Calculated properties

compound  system  functional  remark  ground-state Bader charge of Cu [e]  q_Bader(Cu) with the core hole (hole charge included) [e]
bare Cu(111) surface  surface Cu atom (bonded to 9 Cu, and to Si of the adsorbate; level with the adsorbate-free surface's top heavy atom; Cu-Cu 2.50 to 2.59 Å, Cu-adsorbate Si 2.57 Å) beside reacted SiH3(NiPr2) (split into C6H16NSi (on Cu) and H (on Cu)), surface coverage 1.14 nm⁻²  r²SCAN on r²SCAN+rVV10 geometries  other products may be lower  0.01  0.50